Simulation summary

Q: What does DFT-r2SCAN give for a (0 0 1)-oriented surface of hafnium zirconium aluminum silicide HfZrAl5Si (Pmma)?
A: The work function is 4.2 eV.

Q: What does DFT-r2SCAN give for a (3 3 1)-oriented surface of nickel germanide NiGe2 (Fm-3m) (no spin)?
A: The work function is 4.7 eV.